MnPdNiAu in I-4m2 by AM05 => average DOS within approximately ±0.4 eV of the Fermi level 0.938 states/eV per atom, highest spin magnetic moment among all atomic sites 3.622 μB